## SrEr2Fe2O7 in I4/mmm
PBE+U results
atomic volume: 12 Å3/atom

## monoclinic Dy2Fe3Pd9P7 in Pm
PBE results
atomic volume: 15 Å3/atom